First-principles data

WC gives L12 SnPt3 a density of electronic states g(E) within roughly 0.4 eV on either side of the Fermi level of 0.346 states/eV per atom.

HSEsol gives hexagonal Ag2Rb2SeTe (No. 187) a computed largest energy gap near the Fermi level of 0.637 eV and a computed E_LUMO − E_HOMO of 0.637 eV.

MACE-MPA-0 (machine-learned potential) predicts that Co incorporated on the Ir sublattice (next to 6 Ga and 7 Ir) in monoclinic GaIr2 (No. 10) (1 in 16) has an energy of substitution of 0.3 eV.

BEEF-vdW gives a neutral Li interstitial in TiSiO4 (F-43m) (24-atom cell) a total spin moment per cell of 0.990 μB and a largest atomic spin magnetic moment of 0.232 μB.

rev-vdW-DF2 predicts that a tetragonal Zr2ScMg(110) slab (No. 99) (8.9 Å film) has a density of electronic states g(E) within roughly 0.2 eV on either side of the Fermi level of 1.484 states/eV per atom.

PBEsol+DMFT predicts that a neutral Ga antisite on the Ca site in orthorhombic Ga4CoCa (No. 51) (24-atom cell) has a highest long-lived on-site d-electron moment in the paramagnetic (PM) phase of 0.111 μB and a maximum instantaneous local moment of a d shell of 1.368 μB.

DFT-r2SCAN gives a neutral Ag vacancy (site 2 of 5) in Ag12InSn3 (P4/mmm) (32-atom cell) a density of electronic states g(E) within roughly 0.4 eV on either side of the Fermi level of 0.331 states/eV per atom.

HISS predicts that a (001) surface slab of Ni2PtCo3 (about 10 Å thick, with Cu for the outermost Co) (remark: doubtful: the run may have ended in a false, metastable or unconverged electronic or spin state) has a density of electronic states g(E) within roughly 0.2 eV on either side of the Fermi level of 0.251 states/eV per atom, a spin polarization P close to the Fermi level of -3.01 % and a largest atomic spin magnetic moment of 2.155 μB.

DFT-r2SCAN predicts that vanadium incorporated on the Nb sublattice (site 1 of 2) in monoclinic Nb2HfSi2C5 (No. 8) (1 in 6) has a density of electronic states g(E) within roughly 0.4 eV on either side of the Fermi level of 0.332 states/eV per atom.

DFT-r2SCAN predicts that a vacancy-ordered double perovskite ZrRb2Cl6(111) slab (11.7 Å film) has an ionization potential of 7.3 eV.

vdW-DF2 gives W substituting for Sr (site 1 of 2) in LiSr3Ru2O9 (P-3) (1 in 9) (remark: doubtful: it includes the strain energy of another functional's geometry) an energy of substitution of 4.1 eV.

DFT-r2SCAN predicts that tetragonal FeRuLaSi2 (No. 119) has a density of electronic states g(E) within roughly 0.4 eV on either side of the Fermi level of 0.604 states/eV per atom.

DFT-r2SCAN gives an orthorhombic AlVF5(001) slab (No. 71) (3.8 Å film) an EA of 6.4 eV.

DFT-r2SCAN gives the (010) surface of HgTl2SnI4 (C2/m) (7.0 Å film) a computed smallest valence-to-conduction band gap at the same k-point of 1.612 eV.

DFT-PBEsol gives monoclinic ZrSrSbAsO8 (No. 8) (remark: doubtful) a directionally averaged hole effective mass (harmonic mean) of 3.900 mₑ.

HISS gives a rhombohedral Zn4Cu2Mg(0001) slab (No. 166) (12.4 Å film) an electron work function of 3.9 eV.

In experiments on PtGe2 (Pnnm), the band gap is 0 eV (metallic, no gap). r2SCAN+SOC gives monoclinic PtGe2 (No. 14) a computed energy gap of 0.0 eV.

DFT-r2SCAN predicts that a hexagonal SnPtMg(10-10) slab (No. 189) (17.2 Å film) has a mean distance to the closest neighbouring atom of 2.726 angstrom, a vertical distance between the film's topmost and bottommost nuclei of 16.05 angstrom and a shortest interatomic distance of 2.579 angstrom.

HISS gives triclinic Ni2Cu3FePd (No. 1) (remark: doubtful: it includes the strain energy of another functional's geometry) a mixing energy relative to PdCu4Ni2 and PdFe4Ni2 in the P-1 structure of -152.6 meV per atom.

DFT-HSE06 predicts that monoclinic MnKF4 (No. 14) has a magnetic moment per atom of 0.7 μB/atom.

DFT-PBEsol gives hexagonal SnNb4C2S (No. 187) a density of electronic states g(E) within roughly 0.4 eV on either side of the Fermi level of 0.464 states/eV per atom.

HISS predicts that tetragonal Ag2Cs3Cl3Br2 (No. 139) has a me* of 0.36 mₑ.

BEEF-vdW predicts that Te substituting for Se in Sc5Se4 (I4/m) (1 in 12) has a density of electronic states g(E) within roughly 0.4 eV on either side of the Fermi level of 0.877 states/eV per atom.

DFT-PBEsol predicts that a trigonal Sn4CuAuPd2(11-20) slab (No. 164) (10.3 Å film) has a density of electronic states g(E) within roughly 0.2 eV on either side of the Fermi level of 0.477 states/eV per atom.

DFT-r2SCAN gives triclinic In4N2PAs (No. 1) a computed energy gap of 0.0 eV.

PET-MAD-S 1.6 (machine-learned potential) predicts that the (10-11) surface of Pt6Ga8Si (R-3) (11.7 Å film) has an E_surf of 1.3 J m⁻².

DFT-r2SCAN predicts that a monoclinic In3Au4Pd2(001) slab (No. 15) (10.2 Å film) has a mean distance to the closest neighbouring atom of 2.728 angstrom, a vertical distance between the film's topmost and bottommost nuclei of 9.799 angstrom and a shortest interatomic distance of 2.659 angstrom.

DFT-r2SCAN gives Ni incorporated on the Cu sublattice in tetragonal ZnCuLa4 (No. 123) (1 in 4) a density of electronic states g(E) within roughly 0.4 eV on either side of the Fermi level of 1.227 states/eV per atom.

vdW-DF2 predicts that a two-dimensional crystal of Ga2SeS has an EA of 4.3 eV.

DFT-r2SCAN predicts that a neutral Au-site vacancy (10-fold site) in triclinic Au10Pd2Ca (No. 2) (26-atom cell) has a mean outward relaxation of the nearest neighbours around the defect of -0.098 angstrom and a largest atomic shift in the host crystal of 0.189 angstrom.

EV93 predicts that the (100) surface of Li2HgSiSe4 (I-42m) (11.4 Å film) has an ionization potential of 4.8 eV.

DFT-HSE06 predicts that a trigonal Ag2RhMg3(10-10) slab (No. 164) (11.8 Å film) (remark: doubtful: it includes the strain energy of another functional's geometry) has an E_surf of 1.2 J m⁻².